{"compound": "hydroxylated monoclinic HfO2(-111), with 2.3 terminal OH and 2.3 bridging OH per nm²", "system": "loss peak (mostly the bend of OH bonded to two Hf) in the infrared difference spectrum (after less before, reacting groups only, field normal to the surface, 20 cm-1 line width) of the step O-H* + ZrCl4 → O-ZrCl3* + HCl, 1.3 nm² cell", "method": "r2SCAN+rVV10", "remark": "such values missed their lab check in r2SCAN+rVV10; the product may have lower forms", "harm. freq. [cm^-1]": 1078}